DFT results

At the LDA level, a gallium atom occupying an indium lattice site (Ga_{In}) (site 7 of 7) in In7P2As4Sb [#8] (1 out of 21) (remark: doubtful: it includes the strain energy of another functional's geometry) shows a substitution energy of -0.1 eV.
At the r²SCAN level, IrCoNiAl3(010) surface [#38] (4.1 Å thick film) shows a surface energy of 2.1 J/m2.